DFT results

dissociation of adsorbed HCOOH into adsorbed CHOH and O on Ru(10-15) with 1.8 preadsorbed Cp ligands per nm², supercell area of 1.69 nm²
functional: RPBE//rev-vdW-DF2
remark: any barrier to entering the layer is left out
energy of the transition state relative to the gas-phase reactant: 0.47 eV